First-principles data

| crystal | symmetry | case | theory | remark | substitution energy [eV] |
|---|---|---|---|---|---|
| Ti₂Ni | Fd-3m, No. 227 | Pd_Ni center, sublattice concentration 1/8 | HSE06 | doubtful: it includes the strain energy of another functional's geometry | -0.48 |